Relaxed structures from a DFT study of Si on Ga's site at the Ga core of the 30° Shockley partial in GaP (F-43m)

They can include metastable forms and reference structures, such as a clean host or a free molecule. Learned potentials proposed many of the starting structures, and made any amorphous part.

The defect in the dipole's cell (Ga287P288Si, charge +1), relaxed in r2SCAN:
576
Lattice="20.6184 -18.908 0.9328 19.5518 18.908 -0.8187 0 0 15.4207" pbc="T T T"
P 12.015 9.045 -0.344
Ga 27.621 9.829 -0.275
P 16.534 5.894 -0.175
Ga 25.441 6.67 -0.196
P 18.74 9.031 -0.156
P 25.412 9.028 -0.2
Ga 14.262 9.823 -0.223
Ga 20.968 9.813 -0.15
P 14.287 12.188 -0.198
P 21.071 2.738 -0.066
Ga 16.599 3.538 -0.111
Ga 23.288 3.527 -0.091
P 23.224 5.885 -0.144
Ga 18.767 6.672 -0.143
P 20.969 12.173 -0.117
Ga 16.531 12.968 -0.126
Ga 23.189 12.957 -0.144
P 23.211 15.318 -0.072
Ga 21.18 0.382 0.045
P 16.593 15.329 -0.043
Ga 18.834 16.129 -0.017
P 12.47 -0.441 0.141
Ga 14.625 0.398 0.052
Ga 25.826 -2.756 0.23
Ga 12.489 -2.806 0.278
P 28.173 -6.668 0.389
P 30.429 -3.447 0.388
Ga 10.313 -6.058 0.452
Ga 30.417 -5.832 0.481
P 10.344 -3.744 0.457
P 8.068 -6.738 0.572
Ga 5.862 -2.79 0.689
Ga 32.699 -2.7 0.825
P 5.906 -0.411 0.824
Ga 3.758 0.422 0.929
P 39.645 -0.408 1.06
Ga 37.44 0.391 1.117
P 32.871 -0.353 1.226
P 4.059 2.774 1.156
Ga 6.33 3.541 1.219
P 6.386 5.905 1.32
Ga 33.167 3.603 1.441
P 33.204 5.954 1.476
Ga 8.643 6.662 1.5
P 9.213 -0.601 1.617
P 10.984 2.698 1.625
P 30.956 2.887 1.608
Ga 28.76 6.728 1.61
P 28.745 9.075 1.631
Ga 10.898 9.861 1.56
Ga 13.213 3.531 1.732
P 13.162 5.892 1.659
P 26.561 5.899 1.723
Ga 15.402 6.676 1.739
P 15.386 9.038 1.718
Ga 24.301 9.81 1.737
P 17.725 2.743 1.84
P 24.406 2.743 1.839
Ga 19.949 3.528 1.85
Ga 26.616 3.537 1.776
P 19.885 5.886 1.792
Ga 22.11 6.669 1.784
P 22.08 9.027 1.773
Ga 17.623 9.818 1.77
P 17.638 12.18 1.804
P 24.294 12.168 1.766
Ga 19.868 12.966 1.822
P 28.889 -0.391 1.883
Ga 24.536 0.385 1.938
P 19.919 15.329 1.902
Ga 22.144 16.128 1.884
P 15.649 -0.399 2.033
P 22.323 -0.409 1.972
Ga 11.304 0.375 1.995
Ga 17.861 0.389 1.991
P 18.01 -16.144 2.121
Ga 20.232 -15.359 2.089
P 22.51 -9.81 2.142
P 20.24 -3.562 2.097
Ga 15.772 -2.755 2.134
Ga 22.459 -2.762 2.112
P 20.291 -12.991 2.17
Ga 15.866 -12.183 2.223
Ga 22.513 -12.213 2.153
P 15.886 -9.826 2.235
Ga 18.099 -9.026 2.223
Ga 24.795 -9.034 2.226
P 18.058 -6.679 2.188
P 24.783 -6.682 2.227
Ga 20.278 -5.919 2.192
P 13.569 -3.56 2.223
P 26.975 -3.534 2.199
Ga 29.211 -2.707 2.239
Ga 30.943 0.628 2.24
Ga 13.606 -5.918 2.264
Ga 27.029 -5.891 2.291
Ga 9.188 -2.889 2.309
P 29.28 -9.864 2.393
Ga 11.419 -9.075 2.372
P 11.402 -6.725 2.4
P 31.535 -6.667 2.443
Ga 6.955 -5.96 2.513
P 6.973 -3.607 2.563
Ga 7.213 0.391 2.631
Ga 33.79 -5.911 2.652
P 33.841 -3.549 2.734
Ga 36.106 -2.78 2.826
P 2.733 -0.408 2.862
Ga 0.535 0.399 2.918
P 36.34 -0.42 3.027
Ga 34.147 0.36 3.124
P 7.497 2.712 3.135
P 34.249 2.752 3.326
Ga 32.098 6.721 3.424
Ga 9.779 3.446 3.478
Ga 29.888 3.696 3.548
P 9.773 5.837 3.46
P 29.861 6.02 3.538
P 12.014 9.043 3.513
Ga 12.014 6.664 3.561
Ga 14.259 9.827 3.634
Ga 27.633 9.834 3.577
P 14.349 2.742 3.702
P 27.729 2.757 3.697
Ga 16.589 3.527 3.748
P 16.529 5.887 3.682
P 23.231 5.888 3.709
Ga 18.763 6.67 3.713
Ga 25.448 6.68 3.656
P 18.741 9.03 3.699
P 25.418 9.038 3.653
Ga 20.971 9.816 3.705
P 14.279 12.194 3.66
P 20.981 12.179 3.737
Ga 16.523 12.968 3.734
Ga 23.205 12.968 3.711
Ga 27.805 0.375 3.827
P 21.076 2.741 3.785
Ga 23.291 3.529 3.761
P 16.576 15.33 3.823
P 23.257 15.335 3.781
Ga 18.815 16.127 3.843
P 19.006 -0.411 3.906
P 25.607 -0.404 3.905
Ga 14.472 0.393 3.932
Ga 21.211 0.385 3.891
P 21.332 -16.138 4.012
Ga 23.565 -15.332 4.015
Ga 19.116 -2.768 4.022
P 12.229 -0.416 4.04
Ga 16.902 -15.353 4.067
P 16.959 -12.986 4.135
P 23.632 -12.959 4.095
Ga 19.176 -12.203 4.108
P 19.194 -9.838 4.136
Ga 21.402 -9.03 4.129
P 21.414 -6.681 4.116
Ga 16.944 -5.9 4.125
Ga 23.648 -5.898 4.141
P 16.9 -3.547 4.056
P 23.59 -3.545 4.062
Ga 12.436 -2.769 4.138
Ga 25.823 -2.751 4.095
Ga 25.882 -12.197 4.165
P 25.896 -9.83 4.178
Ga 14.767 -9.049 4.181
P 14.735 -6.696 4.175
P 28.173 -6.665 4.244
P 30.443 -3.444 4.238
P 12.554 -9.844 4.263
Ga 28.154 -9.041 4.287
Ga 10.258 -5.901 4.316
Ga 30.419 -5.831 4.333
P 10.22 -3.509 4.328
P 8.06 -6.719 4.427
Ga 5.934 -2.788 4.538
P 6.184 -0.418 4.634
Ga 32.735 -2.733 4.668
Ga 3.938 0.402 4.749
Ga 31.012 0.624 4.722
P 39.58 -0.409 4.932
Ga 37.379 0.394 5.001
P 4.084 2.771 4.995
P 33.062 -0.413 5.072
Ga 6.344 3.535 5.058
P 6.388 5.904 5.161
Ga 33.185 3.607 5.277
P 33.207 5.955 5.333
Ga 8.641 6.665 5.346
P 30.99 2.87 5.425
Ga 10.89 9.863 5.411
P 10.941 2.674 5.505
P 13.148 5.876 5.519
Ga 28.756 6.737 5.49
P 28.745 9.081 5.493
Ga 13.192 3.507 5.597
Ga 26.608 3.544 5.613
P 19.888 5.885 5.646
P 26.557 5.905 5.578
Ga 15.394 6.666 5.594
Ga 22.112 6.667 5.636
P 15.382 9.031 5.571
P 22.08 9.025 5.628
Ga 17.621 9.813 5.624
Ga 24.301 9.806 5.592
P 24.29 12.162 5.627
P 29.067 -0.34 5.728
P 17.731 2.742 5.69
P 24.401 2.747 5.696
Ga 19.953 3.528 5.702
P 17.64 12.176 5.655
Ga 19.871 12.966 5.672
P 19.926 15.329 5.747
Ga 22.152 16.136 5.724
P 15.671 -0.404 5.829
P 22.302 -0.405 5.844
Ga 17.877 0.387 5.809
Ga 24.506 0.389 5.818
Ga 20.22 -15.347 5.948
P 17.996 -16.144 5.98
P 20.289 -12.983 6.023
Ga 22.516 -12.188 6.031
P 22.547 -9.826 6.045
P 18.063 -6.683 6.05
Ga 20.282 -5.896 6.039
P 13.574 -3.566 6.044
P 20.231 -3.543 5.969
Ga 15.776 -2.76 5.973
Ga 22.454 -2.757 5.971
Ga 11.173 0.366 6.045
Ga 15.865 -12.181 6.078
P 15.868 -9.825 6.106
Ga 18.08 -9.039 6.07
Ga 24.785 -9.039 6.103
P 24.787 -6.678 6.077
Ga 13.612 -5.923 6.104
Ga 27.029 -5.879 6.145
P 26.999 -3.516 6.051
Ga 29.239 -2.675 6.088
P 29.271 -9.862 6.241
Ga 11.422 -9.078 6.192
P 11.406 -6.73 6.19
P 31.531 -6.665 6.3
Ga 6.95 -5.971 6.379
Ga 9.155 -2.886 6.377
Ga 33.784 -5.909 6.517
P 6.948 -3.622 6.457
P 33.828 -3.546 6.614
Ga 36.089 -2.769 6.693
P 2.766 -0.397 6.651
Ga 0.561 0.401 6.724
Ga 7.08 0.412 6.685
P 36.269 -0.404 6.925
Ga 34.059 0.418 7.047
P 7.457 2.743 7.011
P 9.153 -0.593 7.063
P 34.236 2.784 7.192
Ga 9.753 3.468 7.347
P 9.761 5.851 7.316
Ga 32.088 6.726 7.279
Ga 29.894 3.592 7.383
P 29.874 5.95 7.385
Ga 12.007 6.668 7.417
P 12.008 9.046 7.367
Ga 27.625 9.829 7.435
P 27.711 2.774 7.542
P 16.535 5.893 7.535
Ga 25.443 6.671 7.514
P 25.415 9.029 7.51
Ga 14.258 9.822 7.487
P 14.286 12.188 7.512
Ga 27.882 0.422 7.62
P 14.373 2.742 7.555
P 21.072 2.742 7.644
Ga 16.6 3.536 7.599
Ga 23.289 3.53 7.619
P 23.225 5.887 7.566
Ga 18.767 6.672 7.567
P 18.741 9.031 7.554
Ga 20.969 9.813 7.56
P 20.97 12.173 7.594
Ga 16.53 12.967 7.584
Ga 23.189 12.958 7.566
P 23.211 15.319 7.638
P 25.668 -0.391 7.731
P 16.593 15.329 7.668
Ga 18.834 16.129 7.693
P 18.966 -0.399 7.773
Ga 14.626 0.398 7.763
Ga 21.181 0.386 7.756
P 21.339 -16.139 7.856
Ga 16.901 -15.349 7.928
Ga 23.575 -15.34 7.865
P 16.883 -3.541 7.914
P 23.599 -3.539 7.913
Ga 19.098 -2.753 7.882
Ga 25.832 -2.742 7.94
P 12.471 -0.441 7.851
P 16.959 -12.984 7.991
P 23.64 -12.976 7.951
Ga 19.178 -12.197 7.958
Ga 25.885 -12.206 8.017
P 19.201 -9.834 7.984
P 25.91 -9.836 8.04
Ga 14.743 -9.047 8.041
Ga 21.423 -9.042 7.982
P 14.721 -6.689 8.033
P 21.418 -6.684 7.963
Ga 16.935 -5.898 7.973
Ga 23.649 -5.896 7.987
Ga 12.491 -2.807 7.988
P 12.526 -9.825 8.123
Ga 28.156 -9.046 8.146
P 28.169 -6.668 8.098
P 30.428 -3.448 8.099
Ga 10.314 -6.059 8.162
Ga 30.412 -5.833 8.191
P 10.345 -3.743 8.167
P 8.069 -6.737 8.281
Ga 5.861 -2.788 8.399
Ga 32.698 -2.702 8.536
P 5.905 -0.408 8.534
Ga 3.756 0.429 8.641
P 39.644 -0.408 8.77
Ga 37.44 0.391 8.827
P 32.87 -0.356 8.938
P 4.054 2.783 8.868
Ga 6.325 3.546 8.931
P 6.379 5.91 9.031
Ga 33.164 3.601 9.151
P 33.2 5.951 9.187
Ga 8.636 6.664 9.211
P 9.213 -0.601 9.327
P 10.984 2.699 9.334
P 30.954 2.886 9.319
Ga 28.761 6.729 9.322
P 28.748 9.075 9.344
Ga 10.89 9.861 9.271
Ga 13.213 3.531 9.442
P 13.16 5.893 9.368
P 26.562 5.901 9.434
Ga 15.402 6.676 9.448
P 15.385 9.037 9.427
Ga 24.303 9.81 9.447
Ga 26.618 3.539 9.487
P 19.886 5.886 9.503
Ga 22.11 6.669 9.494
P 22.081 9.028 9.484
Ga 17.623 9.818 9.479
P 17.637 12.18 9.514
P 24.295 12.168 9.476
Ga 19.868 12.966 9.532
P 28.889 -0.391 9.593
Ga 24.538 0.389 9.647
P 17.725 2.743 9.552
P 24.408 2.747 9.55
Ga 19.95 3.529 9.56
P 19.919 15.329 9.612
Ga 22.144 16.128 9.594
P 15.649 -0.399 9.744
P 22.324 -0.402 9.684
Ga 11.303 0.375 9.704
Ga 17.862 0.389 9.703
P 18.01 -16.146 9.83
Ga 20.23 -15.349 9.798
P 20.235 -3.542 9.817
Ga 15.774 -2.755 9.843
Ga 22.459 -2.756 9.818
P 20.294 -12.986 9.873
Ga 15.86 -12.184 9.93
Ga 22.521 -12.196 9.885
P 22.547 -9.833 9.924
Ga 18.079 -9.04 9.905
P 18.064 -6.684 9.896
P 24.78 -6.686 9.928
Ga 20.284 -5.895 9.873
P 13.571 -3.561 9.933
P 26.976 -3.534 9.908
Ga 29.21 -2.707 9.95
P 15.866 -9.827 9.955
Ga 24.783 -9.046 9.956
Ga 13.608 -5.92 9.973
Ga 27.019 -5.892 9.998
Ga 9.188 -2.889 10.019
Ga 30.942 0.627 9.952
P 29.269 -9.863 10.105
Ga 11.423 -9.075 10.085
P 11.403 -6.725 10.11
P 31.534 -6.667 10.153
Ga 6.956 -5.96 10.222
P 6.973 -3.608 10.272
Ga 7.213 0.392 10.341
Ga 33.788 -5.912 10.362
P 33.84 -3.55 10.445
Ga 36.106 -2.78 10.536
P 2.733 -0.408 10.572
Ga 0.535 0.399 10.628
P 36.339 -0.42 10.738
Ga 34.146 0.36 10.835
P 7.498 2.712 10.843
P 34.249 2.752 11.036
Ga 32.099 6.721 11.136
Ga 9.779 3.446 11.188
P 9.773 5.837 11.168
P 12.014 9.043 11.222
Ga 29.889 3.695 11.259
P 29.861 6.019 11.25
Ga 12.014 6.664 11.271
Ga 14.259 9.826 11.343
Ga 27.634 9.833 11.288
P 14.349 2.742 11.412
P 27.729 2.757 11.408
P 16.528 5.887 11.392
P 23.231 5.888 11.42
Ga 18.763 6.67 11.423
Ga 25.448 6.68 11.367
P 18.741 9.03 11.409
P 25.419 9.038 11.364
Ga 20.971 9.815 11.415
P 14.279 12.194 11.37
P 20.981 12.179 11.447
Ga 16.523 12.968 11.444
Ga 23.205 12.967 11.42
Ga 27.805 0.375 11.537
P 21.076 2.741 11.497
Ga 16.589 3.528 11.459
Ga 23.291 3.529 11.472
P 16.576 15.33 11.533
P 23.257 15.334 11.49
P 19.006 -0.409 11.624
P 25.607 -0.404 11.614
Ga 14.472 0.393 11.641
Ga 21.211 0.386 11.602
Ga 18.814 16.127 11.552
P 21.332 -16.138 11.72
Ga 23.565 -15.334 11.738
Ga 19.115 -2.767 11.739
P 12.229 -0.416 11.749
Ga 16.902 -15.354 11.773
P 16.959 -12.986 11.842
P 23.633 -12.961 11.825
Ga 19.176 -12.203 11.803
P 19.193 -9.838 11.83
Ga 21.401 -9.032 11.832
P 21.414 -6.682 11.811
Ga 16.944 -5.9 11.818
Ga 23.648 -5.899 11.835
P 16.899 -3.546 11.768
P 23.59 -3.546 11.769
Ga 12.436 -2.77 11.847
Ga 25.823 -2.752 11.802
Ga 25.882 -12.198 11.883
P 25.895 -9.83 11.907
Ga 14.768 -9.049 11.899
P 14.736 -6.696 11.887
P 30.443 -3.444 11.949
P 12.556 -9.844 11.982
Ga 28.153 -9.042 12.009
P 28.173 -6.666 11.951
Ga 10.258 -5.901 12.026
Ga 30.419 -5.831 12.043
P 10.22 -3.51 12.038
P 8.061 -6.72 12.137
Ga 5.935 -2.79 12.248
P 6.187 -0.421 12.343
Ga 32.735 -2.733 12.379
Ga 31.012 0.624 12.433
Ga 3.94 0.395 12.46
P 39.58 -0.41 12.642
Ga 37.379 0.394 12.711
P 4.09 2.761 12.709
P 33.063 -0.411 12.784
Ga 6.348 3.53 12.77
P 6.396 5.899 12.872
Ga 33.188 3.608 12.987
P 33.212 5.958 13.045
P 30.992 2.87 13.137
Ga 8.647 6.663 13.059
Ga 10.898 9.864 13.123
P 10.942 2.674 13.214
P 13.15 5.876 13.228
Ga 28.755 6.736 13.201
P 28.744 9.08 13.206
Ga 13.193 3.507 13.307
Ga 26.607 3.541 13.324
P 26.556 5.903 13.289
Ga 15.394 6.667 13.304
Ga 22.111 6.667 13.347
P 15.383 9.031 13.28
P 22.079 9.025 13.339
Ga 17.622 9.813 13.333
Ga 24.3 9.805 13.303
P 24.289 12.162 13.337
P 29.067 -0.341 13.439
P 17.73 2.744 13.402
P 24.399 2.743 13.407
Ga 19.953 3.528 13.413
P 19.887 5.885 13.357
P 17.64 12.176 13.365
Ga 19.871 12.965 13.382
Ga 22.151 16.133 13.434
P 15.67 -0.404 13.54
Ga 17.875 0.389 13.522
Ga 24.504 0.385 13.528
P 19.925 15.329 13.457
P 22.3 -0.411 13.555
P 17.996 -16.142 13.689
Ga 20.221 -15.356 13.656
P 20.287 -12.987 13.724
Ga 20.276 -5.92 13.721
P 20.236 -3.562 13.688
Ga 15.774 -2.76 13.682
Ga 22.454 -2.764 13.677
Ga 15.871 -12.181 13.784
Ga 22.509 -12.205 13.761
P 15.888 -9.824 13.826
P 22.514 -9.802 13.826
Ga 18.1 -9.027 13.752
Ga 24.8 -9.027 13.835
P 18.056 -6.679 13.757
P 24.791 -6.674 13.779
Ga 13.611 -5.922 13.813
P 13.572 -3.565 13.754
P 26.998 -3.517 13.761
Ga 29.24 -2.675 13.799
Ga 11.173 0.365 13.755
Ga 11.42 -9.078 13.905
P 11.405 -6.73 13.901
Ga 27.039 -5.878 13.853
P 29.281 -9.864 13.954
P 31.533 -6.665 14.009
Ga 6.95 -5.972 14.089
Ga 9.155 -2.887 14.087
Ga 33.785 -5.909 14.227
P 6.949 -3.624 14.167
P 33.829 -3.546 14.324
Ga 36.09 -2.768 14.404
P 2.766 -0.402 14.361
Ga 0.561 0.396 14.434
Ga 7.081 0.408 14.395
P 36.271 -0.404 14.635
P 7.461 2.739 14.722
P 9.155 -0.595 14.774
Ga 34.063 0.423 14.757
P 34.243 2.792 14.903
P 9.766 5.848 15.027
Ga 32.089 6.726 14.989
Ga 9.757 3.465 15.058
Ga 29.893 3.589 15.093
P 29.875 5.949 15.096
Ga 12.012 6.668 15.127
Ga 27.878 0.415 15.33
P 14.372 2.742 15.265
P 27.709 2.768 15.253
P 25.661 -0.403 15.441
P 18.966 -0.405 15.483
P 21.34 -16.142 15.566
Ga 23.58 -15.356 15.574
Ga 16.911 -15.34 15.638
P 23.585 -3.561 15.623
P 16.881 -3.541 15.625
Ga 19.098 -2.76 15.592
P 16.974 -12.965 15.701
P 23.65 -12.988 15.661
Ga 19.206 -12.21 15.667
Ga 25.898 -12.215 15.728
P 19.272 -9.806 15.693
Si 21.428 -9.046 15.691
P 21.418 -6.761 15.676
P 14.719 -6.688 15.744
Ga 16.93 -5.895 15.684
Ga 23.672 -5.918 15.698
P 12.531 -9.825 15.834
P 25.924 -9.843 15.751
Ga 14.748 -9.045 15.751
Ga 28.173 -9.045 15.858
